Crystal & Space group & Theory & Formation energy [eV/atom] & experiment \\
\hline
La2(CN2)3 & C2/c & r²SCAN+rVV10 & -0.9 & La2(CN2)3 (phase not stated): formation enthalpy -229 kcal/mol (298 K) \\
Zn35VO36 & P3m1 & DFT (r2SCAN) & -1.6 & - \\